Calculations on MoNbS4 in R3m, #160 (+0.8% uniaxial strain parallel to [1-100]) with GFN1-xTB (tight binding) yield a density of states within about 0.2 eV of the Fermi level of 0.751 states/eV per atom, an energy relative to the unstrained cell of 0.446 meV/atom and a uniaxial stress, positive in tension of 0.936 GPa.

With PBEsol, we obtain for breithauptite (NiSb) (-1% uniaxial strain parallel to [0001]) a density of states within about 0.2 eV of the Fermi level of 0.518 states/eV per atom, a mean Fermi velocity of 6.005 10⁵ m/s, an energy relative to the unstrained cell of 0.850 meV/atom and a uniaxial stress, positive in tension of -1.420 GPa.